GaN (gallium nitride), Sc_Ga-F_i pair, charge 0, spin 1/2, about Cs symmetry, nucleus: Ga with 4 N at 1.95 to 1.96 Å, 2.7 Å from the atom with the most spin
functional: PBEsol on HSE06 geometries
remark: this charge is never the stable one; the isotropic part lacks core polarization
⁶⁹Ga isotropic hyperfine coupling: -12.8 MHz
anisotropic part (A∥ − a_iso)/2 of the ⁶⁹Ga hyperfine interaction: 0.86 MHz